First-principles data

| Compound | System | Theory | Remark | Isotropic ²⁹Si hyperfine coupling a [MHz] | Axial ²⁹Si hyperfine coupling b (A∥ = a + 2b) [MHz] |
|---|---|---|---|---|---|
| c-Si | defect pair of interstitial C and interstitial O, charge +1, spin 1/2, about Cs symmetry, nucleus: Si with 4 Si at 2.32 to 2.36 Å, 3.38 Å from the atom with the most spin, mean of 2 alike | HSE06 | sensitive to the k-mesh; rough, as it's sensitive to the k-mesh; the isotropic part lacks core polarization | -42.4 | -5.73 |